Computed values

crystal & system & method & remark & result \\
\hline
β-Si$_{3}$N$_{4}$(0001) with respective NH$_{2}$ and NH surface densities of 6.0 and 6.0 nm⁻² & reaction N-Zr(NMe2)3* + N2H4 → N-Zr(NMe2)2(NHNH2)* + HNMe2 (co-reactant's ligand exchange; following N-H* + Zr(NMe2)4 → N-Zr(NMe2)3* + HNMe2; the grafted Zr is bonded to one NH and one NH2 of the surface), 1.50 nm² surface cell & HSE06-D3(BJ)//r2SCAN+rVV10 & - & E$_{LUMO}$ of the reacted slab vs. vacuum (any gas-phase product removed) -1.05 eV \\
H-terminated Si(100)-(2×1) (one H per dimer atom) & etch step (*Si)2(*SiH)Si• + NF3(g) → (*Si)2(*SiH)SiF + NF2(g) (the dangling bond taking F from NF3), 1.18 nm² supercell & r2SCAN+rVV10 & its k-points omit Γ, so the gap may be too wide & slab LUMO energy vs. vacuum after reaction, with any gas-phase product removed -3.78 eV \\
single-silanol-terminated (101) surface of α-cristobalite SiO$_{2}$ with a hydroxyl density of 4.9 nm⁻² & etch step (*CH2)SiF3 + HCl(g) → *CH3 + SiClF3(g) (HCl breaking the last Si-C back bond), 1.63 nm² supercell & HSE06-D3(BJ)//r2SCAN+rVV10 & - & slab LUMO energy vs. vacuum after reaction, with any gas-phase product removed -1.28 eV \\